In$_3$BiTe$_4$ (#139), neutral indium vacancy (site 2 of 2), supercell of 32 atoms by PBEsol → N(E) within ~0.4 eV of E$_F$ 0.418 states/eV per atom
MgPb$_2$Sn$_2$S$_5$ (#160), selenium substitutional on sulfur (site 3 of 5), substituted fraction x = 1/15 by r2SCAN+rVV10 → substitutional energy 0.2 eV
MgCd$_2$STe$_2$ (#156), mercury substitutional on cadmium (next to 3 S and 1 Te), substituted fraction x = 1/8 by MACE-MPA-0 (machine-learned potential) → substitutional energy 0.8 eV
Hf$_3$V$_2$Ge$_3$ (#193), tantalum substitutional on hafnium, substituted fraction x = 1/12 by r2SCAN → unit cell dimension a 7.696 Å, lattice constant c 5.186 Å, ⟨d⟩ from the doped site to its 5 NNs 2.689 Å, per-atom volume change ΔV/V$_0$ -0.764 %